Simulation summary

1. Ti12Ir2CuNi (Fm-3): SCAN+rVV10 electronic density of states near the Fermi level (within about 0.4 eV) 1.235 states/eV per atom
2. Cd4LaGd3Pd8 (Pm-3m): r²SCAN magnetization M 1.4 μB/atom